{"compound": "wurtzite aluminum nitride", "system": "S-Ti pair (S_{N}–Ti_{Al}), charge +1, spin 1/2, about Cs symmetry, nucleus: Ti with 4 N at 1.91 to 2.38 Å and 1 S at 2.36 Å, part of the defect and with the most spin", "method": "DD-PBE0 on HSE06 geometries", "remark": "transition-metal guests' couplings missed their lab check; much of the isotropic part may be the PAW potential's error; the orbital term is left out, and may be large", "isotropic hyperfine parameter a for ⁴⁷Ti [MHz]": 37.5}
{"compound": "rutile TiO2", "space_group": "P42/mnm", "system": "Os on Ti's site, charge +3, spin 1/2, about D2h symmetry, nucleus: Ti with 6 O at 1.85 to 2.07 Å, 3.07 Å from the atom with the most spin, mean of 2 alike", "method": "PBEsol on HSE06 geometries", "remark": "hardly checked against measurements for such a metal", "isotropic hyperfine parameter a for ⁴⁷Ti [MHz]": -13.0, "⁴⁷Ti anisotropic hyperfine coupling b (A∥ = a + 2b) [MHz]": -1.82}